Pt<sub>3</sub>S<sub>2</sub>Se<sub>4</sub> (P-3m1), [11-20] axis strained uniaxially by -0.75%
functional: PBE+D3(BJ)
remark: doubtful
density of states within about 0.2 eV of the Fermi energy: 0.176 states/eV per atom

MnFePtNi (Pmmm), +2% biaxial strain in the (100) plane, other dimensions held
functional: PBEsol
remark: not the ground state
density of states within about 0.2 eV of the Fermi energy: 1.240 states/eV per atom
spin polarisation of the electronic states near the Fermi level: 9.89 %
largest single-site spin moment (m<sub>max</sub>): 2.882 μB
E<sub>strain</sub>: 11.34 meV atom⁻¹
avg. in-plane stress (+ = tension): 6.626 GPa

niobium(IV) sulfide, freestanding sheet
functional: PBE
density of states within about 0.2 eV of the Fermi energy: 0.850 states/eV per atom

BiSbTe3 (Cm)
functional: r²SCAN
remark: doubtful
density of states within about 0.2 eV of the Fermi energy: 0.023 states/eV per atom